Computed values

Calculations on Cd2ZnSeTe2 (P3m1) with DFT-HSE06 yield a calculated maximum gap around the Fermi energy of 0.992 eV and a calculated electronic gap between occupied and empty levels of 0.992 eV.